DFT results

compound, system, method, remark, thermodynamically stable charge state with the Fermi level at the Si valence band maximum [e], stable charge state with the Fermi level at the conduction band minimum of Si [e]
regular Si-Si bond with added N near the SiO2/Si(001) interface (model 3), 1.6 Å into the Si from interface 1, TASK, one site in one model; shallow levels aren't counted; the defect moves or rebonds away from this site; its rebonding leaves an atom further out short of a bond, 1, -1